Calculated properties

Br4 Cd1 Cs2 I2 Mg1 (space group I4/mmm, #139)
functional: MACE-MPA-0+D3(BJ) (machine-learned potential)
ΔH_f: -1.60 eV/atom

Pt5 Zn1 (space group P4/mmm, #123)
functional: LDA
remark: doubtful: it includes the strain energy of another functional's geometry
ΔH_f: -0.17 eV/atom